compound & case & theory & remark & result \\
\hline
amorphous SiO$_{2}$ film surface with an areal OH density of 4.1/nm² & reaction O-H* + Ru(EtCp)2 → O-Ru(EtCp)* + EtCpH (Ru(EtCp)2 = bis(ethylcyclopentadienyl)ruthenium) at a full inhibitor layer of 1,2,4-triazole (bound by triazole + OH* → C2H2N3* + H2O; 3.4 per nm²), less one molecule per cell,, 1.45 nm² cell, gas at 10 Pa & transition-state theory on ωB97M-V//r²SCAN+rVV10 & not checked against measurements; one patch of a glass that a learned potential made; the slab has a lower form; with estimated vibrations & E$_{a}$(from adsorbed state, 250 °C) in the Arrhenius rate law 2.40 eV; log10(k/s⁻¹) from the adsorbed state at 250 °C -12.1; log10 of the reverse rate constant in s⁻¹ at 250 °C 4.1; Arrhenius activation energy for product desorption into the gas phase at 250 °C 1.15 eV; log10 k$_{des}$ (k$_{des}$ in s⁻¹) for the gaseous product at 250 °C 6.7; log10 of the reactive sticking probability at 250 °C -22.0 \\
amorphous HfO$_{2}$ film surface with an areal OH density of 6.7/nm² & reaction OH* + ethanedithiol → C2H5S2* + H2O (ethanedithiol = 1,2-ethanedithiol), 1.19 nm² cell, gas at 10 Pa & transition-state theory on HSE06-D3(BJ)//r²SCAN+rVV10 & r2SCAN+rVV10 missed its lab check on sticking probabilities; a lower path may exist; one patch of a glass that a learned potential made & E$_{a}$(from adsorbed state, 250 °C) in the Arrhenius rate law 0.55 eV; log10(k/s⁻¹) from the adsorbed state at 250 °C 7.2; log10 of the reactive sticking probability at 250 °C 0.0 \\
bare Cu(111) slab & reaction C2H5* + H2 → C2H6 + H* at a full inhibitor layer of iodoethane (bound by EtI → C2H5* + I*; 2.7 per nm²), 1.48 nm² cell, gas at 10 Pa & transition-state theory on rev-vdW-DF2//r²SCAN+rVV10 & r2SCAN+rVV10 missed its lab check on layers' densities and losses & E$_{a}$(from adsorbed state, 250 °C) in the Arrhenius rate law 0.63 eV; log10(k/s⁻¹) from the adsorbed state at 250 °C 3.9; log10 of the reverse rate constant in s⁻¹ at 250 °C -5.5; Arrhenius activation energy for product desorption into the gas phase at 250 °C 0.21 eV; log10 k$_{des}$ (k$_{des}$ in s⁻¹) for the gaseous product at 250 °C 11.6; log10 of the reactive sticking probability at 250 °C -8.3 \\
Ru(0001), with a quarter layer of O in hcp hollows (2×2) & reaction H2 → H* + H* (on the surface's metal atoms), 1.01 nm² cell, gas at 10 Pa & transition-state theory on rev-vdW-DF2//r²SCAN+rVV10 & r2SCAN+rVV10 missed its lab check on barriers & E$_{a}$(from adsorbed state, 250 °C) in the Arrhenius rate law 0.05 eV; log10(k/s⁻¹) from the adsorbed state at 250 °C 12.4; log10 of the reverse rate constant in s⁻¹ at 250 °C 11.3; log10 of the reactive sticking probability at 250 °C 0.0 \\
amorphous Si3N4 with 4.3 NH2 and 4.3 NH per nm² & reaction N-H* + Ru(tmm)(CO)3 → N-Ru(CO)3(tmm·H)* (Ru(tmm)(CO)3 = tricarbonyl(trimethylenemethane)ruthenium) at a full inhibitor layer of CF3COOH (bound by CF3COOH + NH2* → C2O2F3* + NH3; 3.4 per nm²), less one molecule per cell,, 1.16 nm² cell, gas at 10 Pa & transition-state theory on ωB97M-V//r²SCAN+rVV10 & not checked against measurements; from a constrained structure, not a true saddle; its edge-sharing tetrahedra may be unusually reactive; one patch of a glass that a learned potential made; the slab has a lower form; the true top may be higher; with estimated vibrations & E$_{a}$(from adsorbed state, 250 °C) in the Arrhenius rate law 1.21 eV; log10(k/s⁻¹) from the adsorbed state at 250 °C 1.6; log10 of the reverse rate constant in s⁻¹ at 250 °C 6.8; log10 of the forward rate per site in s⁻¹ at 250 °C, ignoring the reverse reaction -5.4 \\
pristine (100) surface of TiN & reaction Ru(EtCp)(dmpd) → Ru(EtCp)* + dmpd* (Ru(EtCp)(dmpd) = (2,4-dimethylpentadienyl)(ethylcyclopentadienyl)ruthenium) at a full inhibitor layer of bis(dimethylamino)dimethylsilane (bound by SiMe2(NMe2)2 → SiC4H12N* + C2H6N*; 1.1 per nm²), less one molecule per cell,, 1.78 nm² cell, gas at 10 Pa & transition-state theory on optB88-vdW//r²SCAN+rVV10 & not checked against measurements; from a constrained structure, not a true saddle; its electronic state is in doubt; with estimated vibrations & E$_{a}$(from adsorbed state, 250 °C) in the Arrhenius rate law 2.37 eV; log10(k/s⁻¹) from the adsorbed state at 250 °C -9.3 \\
amorphous Al2O3 with 7.2 OH per nm² & reaction [CH3S]* + MoO2Cl2 → Cl* + [CH3S]MoO2Cl at a full inhibitor layer of methanethiol (bound by MeSH + OH* → CH3S* + H2O; 4.5 per nm²), 1.11 nm² cell, gas at 10 Pa & transition-state theory on rev-vdW-DF2//r²SCAN+rVV10 & not checked against measurements; an unconfirmed saddle; one patch of a glass that a learned potential made; the slab has a lower form; with estimated vibrations & E$_{a}$(from adsorbed state, 400 °C) in the Arrhenius rate law 0.78 eV; log10(k/s⁻¹) from the adsorbed state at 400 °C 7.4; log10 of the reverse rate constant in s⁻¹ at 400 °C 7.8; log10 of the reactive sticking probability at 400 °C -3.6 \\
bare W(110) slab & reaction Mo(NMe2)4 → C8H23MoN4* + H* (by C-H scission; Mo(NMe2)4 = tetrakis(dimethylamido)molybdenum) at a full inhibitor layer of bis(dimethylamino)dimethylsilane (bound by SiMe2(NMe2)2 → SiC4H12N* + C2H6N*; 1.3 per nm²), 1.48 nm² cell, gas at 10 Pa & transition-state theory on rev-vdW-DF2//r²SCAN+rVV10 & not checked against measurements; with estimated vibrations & E$_{a}$(from adsorbed state, 250 °C) in the Arrhenius rate law 1.59 eV; log10(k/s⁻¹) from the adsorbed state at 250 °C -6.7; log10 of the reverse rate constant in s⁻¹ at 250 °C 4.2; log10 of the reactive sticking probability at 250 °C -21.0 \\